compound & symmetry & case & method & remark & result & lab value \\
\hline
PbMgSeTe & P3m1 & at 3 GPa & revTPSS & doubtful & mean electron mass 0.41 electron masses & - \\
Zn₂TeS & P4/mmm & - & r²SCAN & - & density of states within about 0.2 eV of the Fermi level 0.218 states/eV per atom; mean Fermi velocity 5.845 10⁵ m/s & - \\
NaTi₂CAs & P4mm & -2.4% uniaxial strain along [100] & GGA-PBEsol & - & volume 19 Å³ per atom & - \\
GeSb₂Se₂Te₂ & - & atomically thin sheet, +1% uniaxial strain in its plane, at right angles to a shortest lattice vector & rVV10 & doubtful & electron affinity 4.2 eV & - \\
HfVS₄ & - & atomically thin sheet & LDA (VWN) & - & density of states within about 0.2 eV of the Fermi level 0.585 states/eV per atom; spin polarisation near the Fermi level 43.93 %; largest spin moment on one atom 0.652 μB & - \\
HfZr & P-6m2 & at 4.5 GPa & MACE-MPA-0 (machine-learned potential) & - & volume 22 Å³ per atom & - \\
WZ InP & - & - & GGA-PBE & - & elastic constant C33 118.6 GPa; elastic constant C44 25.60 GPa; Poisson's ratio (Hill average) 0.280; Vickers hardness (empirical estimate) 4.614 GPa; longitudinal speed of sound in a polycrystal 4.692 km/s; transverse speed of sound in a polycrystal 2.594 km/s & InP (F-43m): microindentation hardness 4.1 GPa; InP (zincblende, F-43m): Poisson's ratio 0.37 (single crystal, 300 K, stress and strain within (111) plane, derived from measured elastic constants, ultrasound velocity), longitudinal speed of sound 5.13 km/s (300 K), transverse speed of sound 3.103 km/s (300 K, one of two shear modes) \\
Au₃AsS₃ & R3c & on the lattice of Ag3AsS3 & PBE0 & - & calculated band gap 2.8 eV & - \\